DFT results

CuN3C3H4Cl (space group P-1), neutral C_i center, 24-atom supercell; rVV10 (remark: doubtful: differences from other cells or methods may come from unequal k-meshes, smearings or other settings); highest spin moment of any atom 0.327 Bohr magnetons